crystal & space group & functional & result \\
\hline
Al1 Cd1 Zn6 & P-6m2, no. 187 & DFT-r2SCAN & calculated E$_{gap}$ 0.00 eV \\
Sr3P4 & Fdd2 & DFT-HSE06 & calculated E$_{gap}$ 1.51 eV \\
Co6 Li1 P4 & P-6m2, no. 187 & DFT-r2SCAN & mass density 6.67 g/cm3; cohesion energy 4.51 eV/atom; total DOS at the Fermi energy 0.34 per eV per atom \\
Gd1 N5 Y1 Zr3 & Cm, no. 8 & DFT-r2SCAN & bulk modulus K 219 GPa \\